{"compound": "tetragonal Co1 Mo1", "space_group": "P4/mmm, no. 123", "system": "using the MoIr cell parameters", "method": "r2SCAN+SOC", "calculated band-gap energy [eV]": 0.00}